We ran r2SCAN on vacancy-assisted beryllium migration in wolfram in Pm$\bar{3}$n (on W's site, paired with a vacancy of W) and found that its net atomic charge of Be from Bader analysis, lowest-energy state is 0.92 e, its μ(Be) in the lowest-energy state is 0 Bohr magnetons, its relaxation volume in the lowest-energy state is -12.6 Å³ and its nearest beryllium-tungsten separation in the lowest-energy state is 2.69 Å.
When interstitial beryllium ($\mathrm{Be_{i}}$) diffusion in molybdenum hemicarbide in Pbcn (axes a < c < b) is calculated with r2SCAN, the net atomic charge of Be from Bader analysis, lowest-energy state is 1.09 e, the μ(Be) in the lowest-energy state is 0 Bohr magnetons, the relaxation volume in the lowest-energy state is 7.0 Å³, the nearest beryllium-carbon separation in the lowest-energy state is 1.98 Å and the nearest beryllium-molybdenum separation in the lowest-energy state is 2.19 Å.
When Be migration by the vacancy mechanism in TiC in Fm-3m (on Ti's site, paired with a vacancy of Ti) is calculated with r2SCAN, the net atomic charge of Be from Bader analysis, lowest-energy state is 1.66 e, the μ(Be) in the lowest-energy state is 0 Bohr magnetons, the relaxation volume in the lowest-energy state is -2.8 Å³ and the nearest beryllium-carbon separation in the lowest-energy state is 1.85 Å.
When interstitial beryllium ($\mathrm{Be_{i}}$) diffusion in tantalum(III) nitride in P$\bar{6}$2m is calculated with r2SCAN, the net Bader charge of the Be atom in the transition state is 1.12 e, the m_Be at the TS is 0 Bohr magnetons, the relaxation volume at the saddle point is 8.3 Å³, the shortest Be–N separation in the transition-state geometry is 1.60 Å and the shortest Be–Ta separation in the transition-state geometry is 2.06 Å.
We ran r2SCAN on the beryllium-hafnium pair ($\mathrm{Be_{Al}}$–$\mathrm{Hf_{Al}}$) in aluminium nitride (charge 0, atom: Be with 4 N at 1.79 to 1.91 Å, part of the defect) and found that its ground-state Bader charge of Be is 1.70 e.
We ran r2SCAN on vacancy-assisted beryllium migration in titanium disilicide in Fddd (on Si's site, paired with a vacancy of Si, axes a < b < c) and found that its net atomic charge of Be from Bader analysis, lowest-energy state is 0.86 e, its μ(Be) in the lowest-energy state is 0 Bohr magnetons, its relaxation volume in the lowest-energy state is -0.6 Å³, its nearest beryllium-silicon separation in the lowest-energy state is 2.28 Å and its nearest beryllium-titanium separation in the lowest-energy state is 2.48 Å.